Computed values

DFT-HSE06 predicts that the Mnᵢ defect in C in Fd3̄m, no. 227 has a nearest-neighbor Mn-C distance (charge state +1) of 1.73 angstrom, a nearest-neighbor Mn-C distance (charge state 0) of 1.73 angstrom, a nearest-neighbor Mn-C distance (charge state -1) of 1.72 angstrom and a nearest-neighbor Mn-C distance (charge state -2) of 1.71 angstrom.

DFT-r2SCAN predicts that a substitutional nitrogen impurity (N_O) in amorphous InGaZnO₄ (O site coordinated by one Ga (1.86 Å), one In (2.17 Å) and two Zn (2.18, 2.19 Å) in the pristine host, Fermi level at CBM, relative to ½N₂ and ½O₂) (remark: a learned potential made the glass; not checked against measurements, and a related check on crystals missed; one site in one model) has an E^f (q = +1) of 4.70 eV and an E^f (q = -1) of 4.01 eV.

ωB97M-V//r2SCAN+rVV10 gives the reaction [C4H9O3P]H* + HfCl4 → [C4H9O3P]HfCl3* + HCl at a full inhibitor layer of butylphosphonic acid (bound by BuPO3H2 + OH* → PC4H10O3* + H2O; 4.7 per nm²), less one molecule per cell, on a-Ta₂O₅ (4.7 OH/nm²) (lateral cell area: 1.27 nm²) (remark: not checked against measurements; from a constrained structure, not a true saddle; one patch of a glass that a learned potential made; the products lie above the transition state; the reference layer relaxed to a lower form; the slab has a lower form) an ETS relative to the separated reactants of -1.18 eV.

DFT-HSE06 gives a Si atom (bonded to 1 H at 1.49 Å and 3 Si at 2.27 to 2.33 Å; 1.2 Å into the Si from the interface) in a stack of SiO₂/Si(001) (model 2) (remark: one small model of the interface) a ground-state IAO charge of Si of 0.00 e.

B2GP-PLYP-D3(BJ)//ωB97X-D3(BJ) predicts that the gas-phase dissociative electron attachment e⁻ + Nb(NEt2)3 → Nb(NEt2)2 + NEt2⁻ (remark: not checked against measurements) has a 0 K thermochemical threshold energy of 2.69 eV.

ωB97M-V/SMD//B3LYP-D4 with no outer waters and a literature proton hydration energy gives [Al(OH)₂(H₂O)₃]⁺(aq) = [Al(OH)₃(H₂O)₂](aq) + H⁺(aq) (remark: this method missed its lab check; the method's mean absolute error on like measurements is 4.1 log units) an acid ionization constant (pK_a) at 25 °C of 0.5 and a standard Gibbs free energy change for the reaction at 25 °C of 2.9 kJ/mol.

TASK on r2SCAN geometries gives GaAs (space group F-43m) doped with 8.1×10²⁰ cm⁻³ C occupying 3.7% of the As sublattice (periodic charge-neutral doping, pristine r2SCAN lattice constants, SOC not included) (remark: not checked against measurements) a dopant-induced VB edge shift (host-core reference) of 0.036 eV, a spectral weight retained by the valence band edge of 98 %, a carbon character of the valence band edge of 1.9 %, a host-core-aligned shift of the conduction band minimum (CBM) with doping of -0.269 eV, a spectral weight retained by the conduction band edge of 70 % and a C character of the CBM of 6.7 %.

PBEsol (partly with r2SCAN force constants) + T-matrix and Boltzmann transport gives the Mo_Ga defect in wurtzite GaN in P6₃mc, no. 186 (q = +1, 2 unpaired e⁻, directional avg., excl. free-carrier scattering) (remark: the same calculation in r2SCAN missed its lab check on dopants that give free carriers; the defect's scattering is probably a little low; leaves out scattering by the defect's spin or reorientation; from a small supercell, whose images affect the defect strongly) a lattice thermal conductivity κL (300 K, 1e17 defects/cm³) of 224 W/m·K, a lattice thermal conductivity κL (300 K, 1e18 defects/cm³) of 222 W/m·K, a phonon contribution to the thermal conductivity at 300 K with 1 × 10¹⁹ defects per cm³ of 202 W/m·K, a κ_latt(300 K) at a defect concentration of 1×10²⁰ cm⁻³ of 130 W/m·K and a lattice thermal conductivity at 300 K for a defect concentration of 1 × 10²¹ cm⁻³ of 52.2 W/m·K.

transition-state theory on RPBE//r2SCAN+rVV10 predicts that the etch step (*Si)2(*SiH)SiH + NH3(g) → (*Si)2SiH(NH2) + *SiH2 (NH3 breaking the Si-Si dimer bond) on Si(100)-(2×1), with one H on each dimer atom (1.18 nm² cell) (remark: r2SCAN+rVV10 missed its lab check on barriers) has a log10 of the reaction rate per free site (s⁻¹) from the gas at 1 Torr and 25 °C of -18.3, a log10 of the reaction rate per free site (s⁻¹) from the gas at 1 Torr and 250 °C of -9.1 and a log10 of the reaction rate per free site (s⁻¹) from the gas at 1 Torr and 600 °C of -4.2.

PBE0-D3(BJ)//ωB97X-D3(BJ) gives the gas-phase dissociative electron attachment e⁻ + HfCp(OMe)2 → HfCp(OMe) + OCH3⁻ (remark: not checked against measurements) a 0 K thermochemical threshold energy of 3.55 eV.

harmonic transition-state theory on optB88-vdW//rev-vdW-DF2 predicts that SiClCH₃* → CH₃* + SiCl* over the Si-terminated (011) facet of PtSi (b < a < c) (remark: the same calculation in rev-vdW-DF2 missed its lab check on barriers) has a 200 °C forward rate constant, log10(k/s⁻¹) of -0.1, a 300 °C forward rate constant, log10(k/s⁻¹) of 2.1, a 400 °C forward rate constant, log10(k/s⁻¹) of 3.7 and a base-10 logarithm of the per-site reverse rate constant in s⁻¹ at 300 °C and unit coverages of -2.0.

RPBE ΔSCF on r2SCAN+rVV10 geometries predicts that a Br atom (bonded to 3 Cu of the surface) of adsorbed atomic Br on adsorbate-free Cu(111) (at a coverage of 1.14/nm²) (remark: not checked against measurements) has a chemical shift of the bromine 3d5/2 binding energy relative to bromine bonded to hydrogen in HBr vapour, corrected by adding the work function of the adsorbate-free surface of -3.90 eV.

ωB97M-V//PBE0-D3(BJ) predicts that the gas-phase reaction Mg(iPr-amd)2 + NH3 → Mg(NH2)(iPr-amd) + HiPr-amd (iPr-amd: N,N'-diisopropylacetamidinato) (remark: not checked against measurements) has a ΔH_rxn at 298 K of 116.1 kJ/mol, a Gibbs free energy change of the reaction at 298 K and 1 bar of 97 kJ/mol, a Gibbs free energy change of the reaction at 500 K and 1 bar of 81 kJ/mol and a Gibbs free energy change of the reaction at 700 K and 1 bar of 65 kJ/mol.

r2SCAN-D4//ωB97X-D3(BJ) predicts that the gas-phase ion-pair formation e⁻ + SnOBr → SnO⁺ + Br⁻ + e⁻ (remark: not checked against measurements) has a 0 K thermochemical threshold energy of 7.87 eV.

r2SCAN+rVV10 predicts that the reaction [C6H5S]* + MoCl5 → Cl* + [C6H5S]MoCl4 at a full inhibitor layer of benzenethiol (bound by PhSH + OH* → C6H5S* + H2O; 2.7 per nm²) on amorphous Al2O3 with 7.2 OH per nm² (1.11 nm² cell) (remark: not checked against measurements; in the adsorbed product the ligand only bridges to the surface; one patch of a glass that a learned potential made; the slab has a lower form) has a final-state energy with products adsorbed, relative to reactants at infinite separation of -1.68 eV.

DFT-HSE06 gives an adatom of Au on free-standing monolayer SnS (puckered) (remark: such sites, shapes and spins missed their lab check) a z(Au) − z(outer atomic plane), charge state q = 0 of 1.21 angstrom, a net Bader charge of Au in the 0 charge state of -0.30 e, a net spin magnetic moment (q = -1) of 0.0 μ_B, an Au–S bond length to the nearest neighbor (q = -1) of 2.53 angstrom, a z(Au) − z(outer atomic plane), charge state q = -1 of 1.08 angstrom and a net Bader charge of Au in the -1 charge state of -0.47 e.

ωB97M-V//ωB97X-D3(BJ) predicts that the gas-phase dissociation TaCl5(AsH3) → TaCl5 + AsH3 (remark: not checked against measurements) has a bond dissociation energy at 0 K of 0.47 eV.

rev-vdW-DF2//r2SCAN+rVV10 gives the reaction [S]* + Mo(NMe2)4 → NMe2* + [S]Mo(NMe2)3* (Mo(NMe2)4 = tetrakis(dimethylamido)molybdenum) at a full inhibitor layer of butanethiol (bound by BuSH → C4H9* + S* + ½ H2; 2.7 per nm²), less one molecule per cell, on clean tungsten (110) surface (lateral cell area: 1.48 nm²) (remark: not checked against measurements) a final-state energy with products adsorbed, relative to reactants at infinite separation of -0.82 eV and a ΔE, separated reactants → separated products of 1.91 eV.

rev-vdW-DF2 predicts that the reaction cyclo[CH(SiI2)CHCHCHCH]* → (Cp)* + SiI2* on Ru/Si-terminated CsCl-type RuSi(110) (remark: not checked against measurements) has a ΔE_rxn (species adsorbed separately) of 0.50 eV.

RPBE ΔSCF on r2SCAN+rVV10 geometries gives an F atom (bonded to Al of the surface) of reacted NF3 (split into N (on Al and Ni) and 3 × F (on Al)) on bare NiAl(110) (coverage 1.08 per nm²) (remark: not checked against measurements; other products may be lower) a chemical shift of the fluorine 1s binding energy relative to fluorine bonded to nitrogen in NF₃ vapour, corrected by adding the work function of the adsorbate-free surface of -6.48 eV.

B2GP-PLYP-D3(BJ)//ωB97X-D3(BJ) predicts that dissociative electron attachment to gas-phase SnH₂(OH) yielding H⁻ and SnH(OH) (remark: not checked against measurements) has a 0 K thermochemical threshold energy of 0.88 eV.

PBEsol + Landauer transport gives the asymmetric 22.6° grain boundary (13 -11 3)/(7 13 -9) (Σ13) in CsCl-type RuAl (remark: the same calculation in r2SCAN missed its lab check on pure metals' clean boundaries) a resistance-area product of 1.17 fΩ m², a ⟨R⟩ for electrons impinging from the (13 1̄1 3) grain of 61.4 %, a ⟨R⟩ for electrons impinging from the (7 13 9̄) grain of 61.7 % and an areal Landauer conductance of 0.5275 ×10¹⁵ S/m².

rev-vdW-DF2//r2SCAN+rVV10 predicts that the reaction BH3(g) → BH2* + H* (dissociative adsorption) at the two atoms of one dimer (bare Ge and bare Ge) on clean germanium-terminated silicon (001) surface, 2×1 (2.36 nm² slab cell) (remark: r2SCAN+rVV10 missed its lab check on barriers) has an Ea (relative to the adsorbed state) of 0.16 eV, an ETS relative to separated reactants of -1.11 eV and an Ea,rev of 0.16 eV.

ωB97M-V//ωB97X-D3(BJ) predicts that the gas-phase dissociation Ir(thd)(CO)2⁺ → Ir(thd)(CO) + CO⁺ (thd: 2,2,6,6-tetramethyl-3,5-heptanedionato) (remark: not checked against measurements) has an E_diss at 0 K of 9.24 eV.

DFT-r2SCAN gives Gd-doped wurtzite GaN with Gd on 41.7% of cation sites (unstressed, one Ga₂₈Gd₂₀N₄₈ SQS, uniform polarity inversion across the flat-layer hexagonal state) (remark: not checked against measurements) a polarization switching barrier of 204.7 meV per formula unit and a ΔE between final and initial polarization states, E_final − E_initial, with dopants kept on their original sites of -8.0 meV per formula unit.

one-shot HSE06 on r2SCAN+rVV10 orbitals and geometries predicts that a polar o-phase (Pca21) HfO₂ (110) film with 8 layers of metal ions and vacuum on both sides (polarization along c, H₂O adsorbed on both sides, 1 per side per 36 Å² surface cell) (remark: not checked against measurements; sensitive to the arrangement of H; the k-mesh can miss a band edge) has a mean electron affinity χ of the two faces, referenced to the bulk conduction band minimum of 0.99 eV.

ωB97M-V//ωB97X-D3(BJ) gives gaseous TiMeCl (name: chloro(methyl)titanium) (remark: not checked against measurements; a ground state's spin is unsure) an EA_ad of 0.97 eV and an anion vertical detachment energy of 1.02 eV.

r2SCAN+rVV10 predicts that a polar o-phase (Pca21) ZrO₂ (111) film with 5 layers of metal ions and vacuum on both sides (polarization along c, H₂O adsorbed on both sides, 3 per side per 46 Å² surface cell) (remark: not checked against measurements) has a mean d(M–O_3c) at the P⁻ surface of 2.12 angstrom, an avg. O Bader charge (bound to 3 cations, negative polar face) of -1.32 e, a mean d(M–O_4c) at the P⁻ surface of 2.20 angstrom, an avg. O Bader charge (bound to 4 cations, negative polar face) of -1.35 e, a mean M–(μ_1-OH) distance on the P− side of 2.10 angstrom and an avg. Bader partial charge of OH (bound to 1 cation, negative polar surface) of -0.68 e.

rev-vdW-DF2//r2SCAN+rVV10 gives the reaction O-H* + Si(OEt)4 → O-Si(OEt)3* + EtOH (first ligand exchange) on a-SiO₂ with 4.1 OH/nm² (1.45 nm² slab cell) (remark: not checked against measurements; one patch of a glass that a learned potential made) a ΔE_ads before reaction (negative if bound) of -1.44 eV, an energy of reaction between isolated reactants and isolated products of -0.85 eV, a best-site reaction energy including product desorption, from separated reactants to separated products (best of the sites found) of -0.97 eV, a reaction energy from separated reactants to adsorbed products, before desorption of -1.39 eV and a desorption energy E_des (gaseous product) of 0.54 eV.

DFT-r2SCAN predicts that polar orthorhombic (Pca21) ZrO2 with Be on 3.12% of the cation sites and compensating vacancies on 1.56% of the O sites ((001) film at 0% biaxial strain, one quasi-random Zr31BeO63 cell, single domain, axis 1 the long one and 3 along the polarization as counted from fluorite) (remark: not checked against measurements) has an elastic stiffness C11 of 321 GPa, an elastic stiffness C22 of 358 GPa, an elastic stiffness C33 of 352 GPa, an elastic stiffness C23 of 110 GPa, an elastic stiffness C13 of 100 GPa and an elastic stiffness C12 of 128 GPa.

DFT-r2SCAN gives hexagonal Ni₂Si (r2SCAN lattice parameters and atomic positions) (remark: the lattice has imaginary phonons at 295 K in one or more functionals) a product of bulk resistivity and electron mean free path for current along a, with constant mean free path of 7.53 ×10⁻¹⁶ Ω m², a c-axis ρ₀λ figure of merit in the constant-mean-free-path approximation of 9.57 ×10⁻¹⁶ Ω m² and a constant-mean-free-path ρλ (harmonic mean over the three principal axes) of 8.11 ×10⁻¹⁶ Ω m².

HSE06 ΔSCF on r2SCAN geometries predicts that an O atom (of a hydroxyl; neighbours Ga at 2.07 Å (which has 5 O), In at 2.27 Å (5 O), In at 2.35 Å (6 O); H at 0.969 Å; 0.97 Å from the defect) at interstitial H (charge -1; as a hydroxyl; nearest metals Ga at 2.4 Å, In at 2.6 Å, In at 2.7 Å, In at 3.2 Å and In at 3.2 Å) in amorphous multicomponent oxide with In, Ga and Zn cations in a mole ratio of 2:2:1 (remark: a learned potential made the glass; metals trap two of the electrons, and in HSE06 such forms are almost never as stable as charge +1; includes a lasting rearrangement of the glass; without the cell's charged background, about 0.2 eV higher per unit of positive charge) has an O 1s core-level shift (CLS) from the mean O binding energy in the pristine film of 0.87 eV.